* KLaTi₂O₆ (Amm2, orthorhombic), +2% strain applied along the [001] axis: MACE-MPA-0+D3(BJ) (machine-learned potential) cell volume per atom 12.1 A^3/atom
* δ′-NbN (P6₃/mmc, hexagonal): PBE (remark: doubtful) mean carrier speed at the Fermi energy 4.525 10⁵ m/s